L12 PdCu3 in Pm-3m, +2% [001] uniaxial strain; N12-SX; average DOS within approximately ±0.2 eV of the Fermi level: 0.273 states/eV per atom; average Fermi velocity: 9.142 10⁵ m/s
tetragonal Hf2IrSi2 in P4/mbm; DFT-PBEsol; average DOS within approximately ±0.2 eV of the Fermi level: 0.413 states/eV per atom
orthorhombic SrNiGe2 in Cmcm, biaxially strained by +2.4% in the (010) plane; DFT-PBEsol; average DOS within approximately ±0.2 eV of the Fermi level: 0.536 states/eV per atom; ΔE vs. the undeformed cell: 7.229 meV atom⁻¹; mean in-plane normal stress in the tension-positive convention: 2.574 GPa
orthorhombic Ge3Se2S in Amm2, biaxially strained by -1.6% in the (001) plane; rev-vdW-DF2; average DOS within approximately ±0.2 eV of the Fermi level: 0.084 states/eV per atom; ΔE vs. the undeformed cell: 3.150 meV atom⁻¹; mean in-plane normal stress in the tension-positive convention: -1.322 GPa